Simulation summary

compound & space group & system & measured & functional & remark & result \\
\hline
MgCdSTe & #160 & - & - & GW (G0W0 from r2SCAN) & - & theoretical band-gap energy 2.0 eV \\
BaCaN$_{12}$ & #6 & - & - & vdW-DF & - & heat of formation -0.3 eV atom⁻¹ \\
K$_5$PS & #123 & - & - & SOGGA & - & C$_{33}$ 27.48 GPa; C$_{44}$ 14.37 GPa; Poisson's ratio ν$_H$ in the Hill approximation 0.242; polycrystalline longitudinal elastic wave velocity v$_l$ 4.159 km s⁻¹; transverse wave speed c$_T$ in a polycrystalline solid 2.426 km s⁻¹; Debye temperature from elastic constants 254.2 K \\
Mg4Mn4Si3Ge & I4mm & +0.5% uniaxial strain along [110] & - & hybrid DFT (HSE06) & not the ground state; doubtful & strain energy per atom 0.140 meV/atom; σ$_{uniaxial}$ (tensile > 0) 0.488 GPa \\
NbMoSi$_4$ & #12 & - & - & DFT-PBEsol & - & electronic DOS in a window of about ±0.2 eV centered on the Fermi energy 0.281 states/eV per atom; G$_{VRH}$ 155.7 GPa; Hill Young's modulus E$_H$ 370.7 GPa; direction-averaged Drude plasma frequency 3.938 eV; orientationally averaged ρλ figure of merit 17.89 10⁻¹⁶ Ω m²; Poisson's ratio ν$_H$ in the Hill approximation 0.191 \\
Ga$_2$BAs$_3$ & #119 & -1.5% biaxial strain in the (001) plane & - & PBEsol+D3(BJ) & - & theoretical band-gap energy 0.4 eV \\
Ta$_4$Nb$_4$NiPd$_3$ & #107 & - & - & PET-OMAD-S (machine-learned potential) & without LO-TO splitting & highest Γ-point phonon frequency 223 1/cm \\
Hf3S2Se2Te2 & P3m1 & -2.25% biaxial strain in the (0001) plane, other dimensions held & - & r2SCAN+D3(BJ) & without LO-TO splitting & highest Γ-point phonon frequency 310 1/cm \\
V$_6$Zn$_2$C & #71 & on the lattice of V6Al2C & - & DFT-PBEsol & doubtful & resistivity ρ at 300 K 70 μΩ cm \\
CsP3 & I4/mcm & - & - & DFT-PBEsol & without LO-TO splitting & highest Γ-point phonon frequency 788 1/cm \\
Li$_2$GaBS$_4$ & #82 & - & - & HSE12s+SOC & - & theoretical minimum direct band gap 4.034 eV \\
Al$_3$GaP$_2$AsSb & #25 & - & - & SCAN & - & m$_e$* 0.28 m_e \\
BaBi$_2$O$_6$ & #162 & - & - & DFT-PBEsol & - & volume 17 A^3/atom \\
BaNiO3 & P63mc & +2% biaxial strain in the (0001) plane, other dimensions held & - & DFT (r2SCAN) & doubtful & mean clamped-ion dielectric constant 5.419; long-wavelength index of refraction (isotropic average) 2.328 \\
LaAuTe & #129 & - & - & DFT-PBEsol & - & C$_{11}$ 80.22 GPa; C$_{12}$ 59.23 GPa; C$_{13}$ 55.08 GPa; C$_{33}$ 82.65 GPa; C$_{44}$ -1.21 GPa \\
NiPt$_5$Co$_2$ & #139 & - & - & hybrid DFT (HSE06) & - & magnetic moment 0.9 μ_B/atom \\
In$_5$Ga$_2$P$_3$Sb$_4$ & #160 & - & - & PET-MAD-S 1.6 (machine-learned potential) & - & K$_0$ 50 GPa \\
MnFe$_3$ & #221 & - & - & PBEsol+DMFT & - & largest screened d-shell local moment in the paramagnetic phase 3.026 μB; max. instantaneous d moment 3.365 μB \\
K$_2$TlAsI$_6$ & #146 & - & - & DFT (LDA) & - & m$_e$* 0.33 m_e \\
PtCu2 & P-62m & - & - & DFT (LDA) & doubtful: it includes the strain energy of another functional's geometry & heat of formation 0.0 eV atom⁻¹ \\
2H-WS2 & P63/mmc & -1% uniaxial strain along [1-100] & unstrained WS2 (layer-type, P63/mmc): band gap = 1.35 eV & rev-vdW-DF2 & - & theoretical band-gap energy 1.0 eV \\
alpha-Pt$_2$Si & - & - & - & MS-B86bl & - & electronic DOS in a window of about ±0.2 eV centered on the Fermi energy 0.249 states/eV per atom; average Fermi velocity 10.44 10⁵ m/s \\
NaGaSnS$_4$ & #82 & - & - & DFT-PBEsol & - & minimum optical phonon frequency ω$_{min}$ at the Γ point (imaginary modes negative) 79.18 1/cm; mean clamped-ion dielectric constant 5.116; long-wavelength index of refraction (isotropic average) 2.262; birefringence Δn (n$_e$ − n$_o$) -0.004 \\
Ti$_2$ZnN MAX phase & - & +2% biaxial strain in the (0001) plane & - & hybrid DFT (HSE06) & - & electronic DOS in a window of about ±0.2 eV centered on the Fermi energy 0.323 states/eV per atom; strain energy per atom 12.62 meV/atom; avg. in-plane stress (+ = tension) 7.521 GPa \\
BaZrS$_3$ & #65 & - & - & hybrid DFT (HSE06) & - & heat of formation -2.0 eV atom⁻¹ \\
Ba$_2$AlNbO$_6$ & #225 & - & - & DFT (r2SCAN) & doubtful & direction-averaged hole mass m$_h$ (harmonic mean) 1.238 m_e \\
AcKSe$_2$ & #166 & -1% biaxial strain in the (0001) plane & - & DFT (r2SCAN) & - & strain along the (0001) plane normal 0.845 % \\
BaZnO2 & P3121 & - & - & r2SCAN+D3(BJ) & - & heat of formation -2.3 eV atom⁻¹ \\
CoB & #62 & +1.5% biaxial strain in the (010) plane & - & HSEsol & - & strain energy per atom 5.920 meV/atom; avg. in-plane stress (+ = tension) 8.514 GPa \\
Ge$_2$SnTeS$_3$ & #8 & - & - & DFT (r2SCAN) & doubtful: it relaxed to a cell whose proportions differ from the given one's by over 8% & Debye temperature from elastic constants 182.7 K \\
Sn$_4$CdTe$_5$ & #87 & - & - & DFT-PBEsol & - & heat of formation -0.3 eV atom⁻¹ \\
YB$_2$C$_2$ & #140 & - & - & DFT (r2SCAN) & - & volume 10 A^3/atom \\